Simulation summary

## YMn2Al2 (Imma)
PBE results
ΔH_f: -0.2 eV per atom